* monoclinic Ba₂Pd₂Zn₃ (C2/m): r²SCAN interband ε_2 at 0.5 eV 44, interband ε_2 at 0.75 eV 44, interband ε_2 at 1 eV 39, interband ε_2 at 1.25 eV 29, interband ε_2 at 1.5 eV 19, interband ε_2 at 2 eV 12
* rhombohedral Ca₃Pt₇B₂ (R3̄m): r²SCAN interband ε_2 at 0.5 eV 47, interband ε_2 at 0.75 eV 44, interband ε_2 at 1 eV 50, interband ε_2 at 1.25 eV 43, interband ε_2 at 1.5 eV 33, interband ε_2 at 2 eV 18
* tetragonal LaIn₅Al (P4/mmm): r²SCAN interband ε_2 at 0.5 eV 98, interband ε_2 at 0.75 eV 58, interband ε_2 at 1 eV 50, interband ε_2 at 1.25 eV 32, interband ε_2 at 1.5 eV 25, interband ε_2 at 2 eV 16
* orthorhombic ScZnIn₂ (Cmcm): r²SCAN interband ε_2 at 0.5 eV 48, interband ε_2 at 0.75 eV 42, interband ε_2 at 1 eV 45, interband ε_2 at 1.25 eV 51, interband ε_2 at 1.5 eV 40, interband ε_2 at 2 eV 30
* rhombohedral YRuRh₂Ga₄ (R3̄m): r²SCAN interband ε_2 at 0.5 eV 28, interband ε_2 at 0.75 eV 25, interband ε_2 at 1 eV 26, interband ε_2 at 1.25 eV 21, interband ε_2 at 1.5 eV 27, interband ε_2 at 2 eV 18
* tetragonal LaSc₅Zn₄ (P4/mmm): r²SCAN interband ε_2 at 3 eV 9.8, interband ε_2 at 5 eV 6.2
* MgPt15Zn4 (P4/mmm): r²SCAN interband ε_2 at 3 eV 12, interband ε_2 at 5 eV 4.7
* orthorhombic WCrNiIr (Pmmm): r²SCAN interband ε_2 at 0.5 eV 44, interband ε_2 at 0.75 eV 38, interband ε_2 at 1 eV 41, interband ε_2 at 1.25 eV 41, interband ε_2 at 1.5 eV 45, interband ε_2 at 2 eV 42
* Sc2MgIr (P4/mmm): r²SCAN interband ε_2 at 3 eV 8.3, interband ε_2 at 5 eV 11
* orthorhombic ordered Ba₀.₅Sr₀.₅Au₅ (Pmmm): r²SCAN interband ε_2 at 3 eV 7.0, interband ε_2 at 5 eV 5.2
* cubic Pd₆AuBi (Fm3̄m): r²SCAN interband ε_2 at 0.5 eV 70, interband ε_2 at 0.75 eV 65, interband ε_2 at 1 eV 62, interband ε_2 at 1.25 eV 46, interband ε_2 at 1.5 eV 35, interband ε_2 at 2 eV 20
* hexagonal Au₂Ge₃ (P6₃/mmc): r²SCAN interband ε_2 at 0.5 eV 137, interband ε_2 at 0.75 eV 81, interband ε_2 at 1 eV 53, interband ε_2 at 1.25 eV 41, interband ε_2 at 1.5 eV 36, interband ε_2 at 2 eV 23
* tetragonal CaNiRhSi₂ (I4̄m2): r²SCAN interband ε_2 at 0.5 eV 60, interband ε_2 at 0.75 eV 49, interband ε_2 at 1 eV 30, interband ε_2 at 1.25 eV 26, interband ε_2 at 1.5 eV 18, interband ε_2 at 2 eV 10
* Ca2Pd3PtSi4 (P-4m2): r²SCAN interband ε_2 at 0.5 eV 55, interband ε_2 at 0.75 eV 59, interband ε_2 at 1 eV 39, interband ε_2 at 1.25 eV 26, interband ε_2 at 1.5 eV 18, interband ε_2 at 2 eV 11
* CaYGa3 (Cmcm): r²SCAN interband ε_2 at 0.5 eV 27, interband ε_2 at 0.75 eV 15, interband ε_2 at 1 eV 23, interband ε_2 at 1.25 eV 23, interband ε_2 at 1.5 eV 17, interband ε_2 at 2 eV 16
* tetragonal La₂Zn₂Sn (P4/mbm): r²SCAN interband ε_2 at 0.5 eV 66, interband ε_2 at 0.75 eV 39, interband ε_2 at 1 eV 33, interband ε_2 at 1.25 eV 29, interband ε_2 at 1.5 eV 31, interband ε_2 at 2 eV 26
* hexagonal diindium selenide (P6₃/mmc): r2SCAN+rVV10 interband ε_2 at 0.5 eV 5.1, interband ε_2 at 0.75 eV 4.4, interband ε_2 at 1 eV 4.2, interband ε_2 at 1.25 eV 15, interband ε_2 at 1.5 eV 26, interband ε_2 at 2 eV 27
* orthorhombic diiron carbide (Pnnm): r²SCAN interband ε_2 at 3 eV 17, interband ε_2 at 5 eV 8.2
* L12 TaIr₃ (Pm3̄m): r²SCAN interband ε_2 at 3 eV 41, interband ε_2 at 5 eV 16
* hexagonal BaSrPd₄In₂ (P6̄m2): r²SCAN interband ε_2 at 3 eV 6.4, interband ε_2 at 5 eV 4.3
* tetragonal Ca₂Ir₃PdAs₄ (P4̄m2): r²SCAN interband ε_2 at 0.5 eV 65, interband ε_2 at 0.75 eV 53, interband ε_2 at 1 eV 27, interband ε_2 at 1.25 eV 27, interband ε_2 at 1.5 eV 21, interband ε_2 at 2 eV 9.3
* hexagonal CaNi₂Ir₃ (P6/mmm): r²SCAN interband ε_2 at 3 eV 14, interband ε_2 at 5 eV 7.4
* Ca2Au2Ga3 (C2/m): r²SCAN interband ε_2 at 0.5 eV 91, interband ε_2 at 0.75 eV 58, interband ε_2 at 1 eV 40, interband ε_2 at 1.25 eV 29, interband ε_2 at 1.5 eV 23, interband ε_2 at 2 eV 17
* hexagonal CaZnSn (P6₃mc): r²SCAN interband ε_2 at 0.5 eV 5.7, interband ε_2 at 0.75 eV 1.7, interband ε_2 at 1 eV 1.6, interband ε_2 at 1.25 eV 9.8, interband ε_2 at 1.5 eV 16, interband ε_2 at 2 eV 35